Computed values

RPBE//rev-vdW-DF2 predicts that Rh(cod)* → Rh(cyclo[CH2CH2CHCHCH2CHCHCH])* + H* on Rh(100) (cod: 1,5-cyclooctadiene) has a transition-state energy relative to the adsorbed reactant of 1.28 eV.